First-principles data

We ran harmonic transition-state theory on optB88-vdW//rev-vdW-DF2 on (CH₃)₂NNH₂* → CH₃N(CH₂)NH₂* + H* on Ru(0001) precovered with 9.8 CO/nm² (1.02 nm² of surface per periodic cell) (remark: the same calculation in rev-vdW-DF2 missed its lab check on clean surfaces' barriers; the layer rearranges into a higher form than its reference, and a lower one may exist; any barrier to entering the layer is left out; may be too fast, as any rise to the separated fragments isn't counted) and found that its base-10 logarithm of the reaction probability per incident gas molecule at 300 °C, if not blocked by the layer is -0.5.